{"compound": "PtTeSe3S", "space_group": "No. 1", "method": "r²SCAN+rVV10", "mass density [g/cm3]": 6.824, "⟨dNN⟩ [angstrom]": 2.517, "lattice parameter a [angstrom]": 6.269, "cell parameter along the b axis [angstrom]": 7.518, "c [angstrom]": 7.525, "avg. distance from Se to its 3 NNs [angstrom]": 2.663}
{"compound": "Cs2KMoF6", "space_group": "No. 225", "system": "neutral fluorine-site vacancy, 30-atom cell, from the pure elements", "method": "HSE", "remark": "doubtful: it includes the strain energy of another functional's geometry", "E_f [eV]": 5.69}
{"compound": "Ba2CaBiO6", "space_group": "No. 148", "method": "HISS", "theoretical band gap [eV]": 0.00}
{"compound": "HfPt4In", "space_group": "No. 11", "method": "r²SCAN+SOC", "D(E) averaged from about 0.4 eV below to about 0.4 eV above EF [states/eV per atom]": 0.354}
{"compound": "Cu6InO8", "space_group": "No. 225", "system": "cadmium-for-indium substitution, 1 in 4", "method": "HSE", "substitutional energy [eV]": 2.22}
{"compound": "SrPd2Ga", "space_group": "R-3m", "system": "neutral Sr vacancy (16-fold site), 48-atom cell", "method": "r²SCAN+D3(BJ)-ATM", "D(E) averaged from about 0.4 eV below to about 0.4 eV above EF [states/eV per atom]": 0.387}
{"compound": "TiNi5", "space_group": "No. 65", "method": "r²SCAN", "volume [Å3/atom]": 11.1}
{"compound": "Sn3SiO8", "space_group": "No. 115", "method": "MACE-MPA-0 (machine-learned potential)", "ΔEf [eV atom⁻¹]": -1.73}
{"compound": "Nb8Au", "space_group": "No. 139", "system": "(101) surface plane, 9.5 Å film", "method": "PET-MAD-S 1.6 (machine-learned potential)", "γ_surf [J m⁻²]": 2.37}
{"compound": "LiScPb2O6", "space_group": "No. 146", "method": "HSE", "theoretical energy gap between occupied and unoccupied states [eV]": 2.260}
{"compound": "Pt5S5Se4Te", "space_group": "No. 156", "system": "neutral oxygen interstitial, 45-atom cell, from the pure elements", "method": "DFT-LDA", "remark": "doubtful: it includes the strain energy of another functional's geometry", "E_f [eV]": -1.75}
{"compound": "Co5Al", "space_group": "No. 189", "system": "(10-10) surface plane, 7.4 Å film", "method": "HSE", "remark": "doubtful: the cells may be in different spin or electronic states, so their differences needn't come from the stated change", "net magnetic moment μ [μB per atom]": 1.61}